Simulation summary

With r2SCAN+rVV10, we obtain for As<sub>3</sub>La<sub>6</sub>SeTe<sub>2</sub> [C2/m] a nearest neighbours (La–As) of 3.02 Å, a nearest neighbours (La–Se) of 3.16 Å and a nearest neighbours (La–Te) of 3.23 Å.
With r2SCAN, we obtain for VFe2Pd6 [C2/m] a resistivity times mean free path along worst axis of 15.6 ×10⁻¹⁶ Ω m² and a spin polarisation of current of 48 %.
Calculations on Ca2Ag2F7 [C2/m] with r2SCAN yield a net magnetic moment of 0.1 μB/atom.
Calculations on AlCuGaIr [Cmme] with r2SCAN yield a bulk modulus of 192 GPa.
Calculations on BaIn<sub>2</sub>La<sub>2</sub>Se<sub>7</sub> [Pbam] with r2SCAN+rVV10 yield an energy above hull of 0.0 meV/atom, a cohesive energy of 4.63 eV/atom and a density of 6.01 g/cm³.
With HSE06, we obtain for weberite CuF<sub>7</sub>GaNa<sub>2</sub> a sizes of the largest moments within atomic spheres (Cu) of 0.83 μB.
Calculations on Cs2Mg3GeAs4 [C222] with r2SCAN+rVV10 yield an electrons per atom (filled shells, Cs 5p) of 6.0, a band centre from the valence band top (filled shells, Cs 5p) of -8.69 eV, an electrons per atom (filled shells, Ge 4s) of 1.3, a band centre from the valence band top (filled shells, Ge 4s) of -8.94 eV, an electrons per atom (filled shells, Ge 4p) of 2.6 and an electrons per atom (filled shells, As 4s) of 1.8.
Calculations on Ag<sub>2</sub>MgP<sub>2</sub>S<sub>6</sub> [C2/c] with r2SCAN yield an electrons per atom (filled shells, Ag 4d) of 9.8, a band centre from the valence band top (filled shells, Ag 4d) of -2.82 eV, an electrons per atom (filled shells, P 3p) of 2.9, an electrons per atom (filled shells, S 3p) of 4.7 and a band centre from the valence band top (filled shells, S 3p) of -2.59 eV.
Calculations on FeGa<sub>2</sub>Ir<sub>4</sub>Mn [P4/mmm] with r2SCAN yield a site moments (Mn) of 3.81 μB, a site moments (Fe) of 3.42 μB and a site moments (Ir) of 0.46 μB.
With r2SCAN, we obtain for Ca<sub>2</sub>F<sub>8</sub>KTl [Pmmm] a nearest neighbours (Tl–F) of 2.21 Å, a nearest neighbours (Ca–F) of 2.25 Å and a nearest neighbours (K–F) of 2.53 Å.
Calculations on Ca<sub>2</sub>O<sub>6</sub>ScTc [P2<sub>1</sub>/c] with r2SCAN yield a states at the Fermi level of 0.17 per eV per atom.
With r2SCAN, we obtain for Cr<sub>2</sub>NiPt<sub>6</sub> [Fmmm] a bulk modulus of 229 GPa.